Compound & Case & Method & Remark & Initial-state O 1s binding-energy shift (relative to its element's mean in the defect-free film) [eV] & Initial-state O 1s binding-energy shift (relative to the same atom without the defect) [eV] \\
\hline
amorphous In-Ga oxide (In:Ga = 1:2) & O atom (bonded to 1 In and 2 Ga; 3.81 Å from the defect) at interstitial H (charge +1; as a hydroxyl; nearest metals Ga at 2.4 Å, Ga at 2.5 Å, In at 2.6 Å, Ga at 2.9 Å and In at 3.3 Å) & r²SCAN & not checked against measurements; a learned potential made the glass; includes a lasting rearrangement of the glass; without the cell's charged background, about 0.2 eV higher per unit of positive charge; with the core hole its sign may differ & -0.01 & 0.46 \\
amorphous oxide with a metal composition of In:Ga:Zn = 2:3:1 & O atom (bonded to 3 In and 1 Zn; to 2 In and 1 Zn without the defect; 3.98 Å from the defect) at interstitial H (charge +1; as a hydroxyl; nearest metals Ga at 2.4 Å, In at 2.5 Å, Ga at 2.5 Å, Ga at 2.8 Å and Ga at 3.0 Å) & r²SCAN & not checked against measurements; a learned potential made the glass; includes a lasting rearrangement of the glass; without the cell's charged background, about 0.2 eV higher per unit of positive charge; with the core hole its sign may differ & 0.80 & 0.48 \\
amorphous Ga-Zn mixed oxide with a molar Ga-to-Zn ratio of 5:1 & O atom (bonded to 3 Ga and 1 Zn; to 2 Ga and 1 Zn without the defect; 2.32 Å from the defect) at an O vacancy holding one H (charge -1; as H on metal; the missing O was bonded to 3 Ga; nearest metals Ga at 1.8 Å, Ga at 1.8 Å, Ga at 2.5 Å, Ga at 3.4 Å and Ga at 3.7 Å) & r²SCAN & not checked against measurements; a learned potential made the glass; metals trap two of the electrons; without the cell's charged background, about 0.2 eV higher per unit of positive charge; with the core hole its sign may differ & 0.00 & 0.43 \\
amorphous oxide with a metal composition of In:Ga:Zn = 1:3:6 & O atom (bonded to 3 In and 1 Zn; 3.44 Å from the defect) at interstitial H (charge +1; as a hydroxyl; nearest metals Ga at 2.5 Å, Zn at 2.6 Å, In at 3.0 Å, Zn at 3.0 Å and Zn at 3.1 Å) & r²SCAN & not checked against measurements; a learned potential made the glass; without the cell's charged background, about 0.2 eV higher per unit of positive charge; with the core hole its sign may differ & -0.40 & 0.13 \\
amorphous Ga-Zn mixed oxide with a molar Ga-to-Zn ratio of 1:1 & O atom (bonded to 1 Ga and 2 Zn; 1.60 Å from the defect) at interstitial H (charge -1; as a hydroxyl; nearest metals Zn at 2.4 Å, Zn at 2.4 Å, Zn at 2.5 Å, Zn at 2.6 Å and Ga at 2.7 Å) & r²SCAN & not checked against measurements; a learned potential made the glass; metals trap two of the electrons; includes a lasting rearrangement of the glass; without the cell's charged background, about 0.2 eV higher per unit of positive charge; with the core hole its sign may differ & -0.32 & -0.03 \\
amorphous In-Zn mixed oxide with a molar In-to-Zn ratio of 2:1 & O atom (bonded to 4 In; 2.46 Å from the defect) at interstitial H (charge +1; as a hydroxyl; nearest metals In at 2.6 Å, Zn at 2.6 Å, In at 2.7 Å, In at 2.7 Å and In at 3.0 Å) & r²SCAN & not checked against measurements; a learned potential made the glass; includes a lasting rearrangement of the glass; without the cell's charged background, about 0.2 eV higher per unit of positive charge; with the core hole its sign may differ & 0.05 & -0.04 \\
amorphous In-Ga-Zn oxide (In:Ga:Zn = 3:2:1) & O atom (bonded to 3 In and 1 Ga; 3.56 Å from the defect) at an O vacancy holding two H (charge +2; as one H on metal and a hydroxyl; the missing O was bonded to 3 In and 1 Ga; nearest metals In at 2.1 Å, In at 2.2 Å, Ga at 2.4 Å, In at 2.4 Å and Ga at 3.7 Å) & r²SCAN & not checked against measurements; a learned potential made the glass; without the cell's charged background, about 0.2 eV higher per unit of positive charge; with the core hole its sign may differ & 0.45 & 0.09 \\
amorphous In-Zn oxide (In:Zn = 1:2) & O atom (bonded to 2 In and 2 Zn; 2.61 Å from the defect) at interstitial H (charge -1; as H on metal; nearest metals Zn at 1.6 Å, In at 2.2 Å, Zn at 2.4 Å, In at 3.1 Å and Zn at 3.1 Å) & r²SCAN & not checked against measurements; a learned potential made the glass; usually not the lowest form at this charge; without the cell's charged background, about 0.2 eV higher per unit of positive charge; with the core hole its sign may differ & 0.10 & 0.22 \\